Simulation summary

With PBE0-D3(BJ)/SMD//B3LYP-D4 with no outer waters and a literature proton hydration energy, we obtain for the reaction [Sn(C3H3O4)(H2O)3]⁺ ⇌ [Sn(C3H2O4)(H2O)2] + H2O + H⁺ in aqueous solution (ligand, in any protonation state: malonate) (remark: the same calculation in ωB97M-V/SMD missed its lab check; the method's mean absolute error on like measurements is 4.1 log units) a pKa (25 °C) of -0.8.

Calculations on Cd(C5H7O2)(H2O)5+ = Cd(C5H7O2)(OH)(H2O)2 + 2 H2O + H+ (aqueous) (ligand, in any protonation state: acetylacetonate) with r2SCAN-D4/SMD//B3LYP-D4 with no outer waters and a literature proton hydration energy (remark: the same calculation in ωB97M-V/SMD missed its lab check; the method's mean absolute error on like measurements is 4.0 log units) yield a pKa (25 °C) of 8.9.

Calculations on the aqueous equilibrium [Ce(C2H5NO2)(OH)(H2O)5]³⁺ ⇌ [CeO(C2H5NO2)(H2O)5]²⁺ + H⁺ (ligand, in any protonation state: glycinate) with ωB97M-V/SMD//B3LYP-D4 with 12 explicit outer waters (remark: this method missed its lab check; the method's mean absolute error on like measurements is 1.6 log units; a species may have a lower form) yield a pKa (25 °C) of 0.4 and a ΔrG° at 25 °C of 2.5 kJ/mol.

Calculations on the acid dissociation [Ce(C3H3O4)(OH)(H2O)6]²⁺ ⇌ [Ce(C3H2O4)(OH)(H2O)4]⁺ + 2 H2O + H⁺ in water (ligand, in any protonation state: malonate) with r2SCAN-D4/SMD//B3LYP-D4 with no outer waters and a literature proton hydration energy (remark: the same calculation in ωB97M-V/SMD missed its lab check; the method's mean absolute error on like measurements is 4.0 log units) yield a pKa (25 °C) of -1.9.